DFT results

hybrid DFT (HSE06) gives the (11-20) surface plane of SrAg2Te2 (strontium silver telluride) in P-3m1, no. 164 (11.6 Å film) an electron affinity χ of 2.90 eV.

PET-OMat-S (machine-learned potential) predicts that the (10-10) surface plane of Ti-Ni compound Ti5Ni7 in P-3m1, no. 164 (8.2 Å film) has a surface energy σ of 2.07 J m-2.

r²SCAN+SOC gives Au3Sn in Cmcm (remark: doubtful: it includes the strain energy of another functional's geometry) a ΔHf of 0.00 eV atom⁻¹.

BEEF-vdW predicts that the Mn-Fe-Al compound Mn2FeAl in F-43m, no. 216 has a density of states within about 0.4 eV of the Fermi energy of 1.230 states/eV per atom and a spin polarization near the Fermi level of 13.03 %.

hybrid DFT (HSE06) predicts that Cu_Ge in thortveitite-type indium digermanate (1 in 6) has an a of 6.519 Å, a b-axis lattice constant of 8.952 Å, a unit-cell edge length c of 4.990 Å, a mean dopant-site bond length (CN = 4) of 1.849 Å and a relative change in volume per atom of 0.283 %.

DFT (r2SCAN) gives the (110) surface plane of Ta-W compound TaW5 in C2/m, no. 12 (6.0 Å film) a calculated band gap of 0.00 eV.

DFT-PBEsol gives CS5Ta4 in C2/m, no. 12 an atomic volume of 16.6 A^3/atom.

HSE12s predicts that the (100) surface plane of Ta-W-Mo compound TaW4Mo4 in I4/mmm, no. 139 (4.7 Å film) (remark: doubtful: it includes the strain energy of another functional's geometry) has a surface energy σ of 4.45 J m-2.

DFT (r2SCAN) gives Sn_Ga in GaGeNaO4 in I-4, no. 82 (1 in 5) a cell spin magnetic moment of 0.926 Bohr magnetons and a largest on-site spin moment of 0.125 Bohr magnetons.

DFT (LDA) predicts that the (101) surface plane of Rh-Sn compound RhSn2 in I4/mcm, no. 140 (4.2 Å film) has a density of states within about 0.2 eV of the Fermi energy of 0.671 states/eV per atom.

DFT (r2SCAN) predicts that neutral V_Sn in GeSi6Sn in Pmm2, no. 25 (32-atom cell) has a largest on-site spin moment of 0.014 Bohr magnetons.

rev-vdW-DF2 predicts that neutral V_Hf in Y2HfP3 (yttrium hafnium phosphide) in I4/mmm, no. 139 (30-atom cell, from the pure elements) (remark: doubtful: it includes the strain energy of another functional's geometry) has a formation energy E_f of 3.66 eV.

hybrid DFT (HSE06) predicts that As substituting for Ta in ferroelectric LiTaO3 in R3c (1 in 8) has a calculated maximum gap around the Fermi energy of 4.451 eV and a calculated highest occupied to lowest unoccupied eigenvalue gap of 4.451 eV. Measurements on undoped LiTaO3 (R3c) find a band gap of 4.7 eV.

hybrid DFT (HSE06) gives the (110) surface of Ti2Fe in I4/mmm (8.3 Å film) a density of states within about 0.2 eV of the Fermi energy of 0.414 states/eV per atom.

DFT-PBEsol gives P_N (site 1 of 3) in Al5As3BN3 in P3m1, no. 156 (1 in 12) a ΔE_sub of 1.21 eV.

hybrid DFT (HSE06) gives the (110) surface plane of Ta-W-Mo compound TaW2Mo8 in C2/m, no. 12 (8.3 Å film) a WF of 4.11 eV.

DFT-PBEsol gives W substituting for V in Y2VIr3 in R-3m (1 in 4) a ΔE_sub of 0.56 eV.

DFT (r2SCAN) gives a nanosheet of ZrTi3Se8 (zirconium titanium selenide) a calculated highest occupied to lowest unoccupied eigenvalue gap of 0.029 eV.

DFT-PBEsol gives the (101) surface plane of Ta-W-Mn compound Ta3WMn2 in P4/mmm, no. 123 (11.7 Å film) a surface energy σ of 3.45 J m-2.

DFT (r2SCAN) predicts that the (10-10) surface plane of Ca3MnGa3Ge2 (calcium manganese gallium germanide) in P-62m, no. 189 (6.0 Å film) has a total magnetic moment per atom of 0.44 μB/atom.

SevenNet-0 (machine-learned potential) gives Re substituting for Sn in kesterite-type Cu2ZnSnSe4 (1 in 5) a ΔE_sub of 1.60 eV.

HSE06+D3(BJ) gives a sheet of Hf2ZrSnS8 in C2/m (3 layers) a calculated smallest direct gap of 2.071 eV and a directional harmonic mean hole mass ⟨1/mh*⟩⁻¹ of 2.268 m_e.

hybrid DFT (HSE06) predicts that Te_S (site 2 of 2) in C3NS4Y8 in R-3m, no. 166 (1 in 8) has a density of states within about 0.4 eV of the Fermi energy of 0.132 states/eV per atom.

DFT-PBEsol predicts that Mn4NiAuN2 (manganese nickel gold nitride) in P-6m2, no. 187 has a lowest Γ-point phonon frequency excluding acoustic modes (imaginary reported as negative) of 69.09 1/cm.

optB88-vdW predicts that Bi_Ba (8-fold site) in monoclinic dibarium titanate (1 in 8) (remark: doubtful: it includes the strain energy of another functional's geometry) has a ΔE_sub of 6.27 eV.

DFT-PBEsol predicts that the (100) surface plane of Sr-Cu compound Sr2Cu in I4/mmm, no. 139 (9.5 Å film) has a WF of 3.00 eV.

DFT (r2SCAN) gives V substituting for Zn in Hg3Zn2Te5 in Cm (1 in 6) an a of 7.830 Å, a b-axis lattice constant of 22.52 Å, a unit-cell edge length c of 4.555 Å, a mean dopant-site bond length (CN = 4) of 2.719 Å and a relative change in volume per atom of 0.624 %.

hybrid DFT (HSE06) gives famatinite-type Ga3InP4 a calculated maximum gap around the Fermi energy of 2.265 eV and a calculated highest occupied to lowest unoccupied eigenvalue gap of 2.265 eV.

HSEsol+SOC predicts that the Sc-Hf-Cu compound Sc3HfCu2 in P4/mmm, no. 123 has a density of states within about 0.2 eV of the Fermi energy of 0.620 states/eV per atom.

DFT (LDA) gives S_F in Cs2NaAlF6 (cesium sodium aluminum fluoride) in Fm-3m, no. 225 (1 in 24) a cell spin magnetic moment of 1 Bohr magnetons and a largest on-site spin moment of 0.913 Bohr magnetons.

r²SCAN+D4 predicts that neutral P_Zn in AcN4PZn2 in I-42m, no. 121 (32-atom cell) has a cell spin magnetic moment of 1 Bohr magnetons and a largest on-site spin moment of 0.170 Bohr magnetons.

DFT (r2SCAN) predicts that neutral V_Mg in Ba-Mg-Ag compound Ba2MgAg2 in P4/mbm, no. 127 (30-atom cell) has a density of states within about 0.4 eV of the Fermi energy of 0.701 states/eV per atom.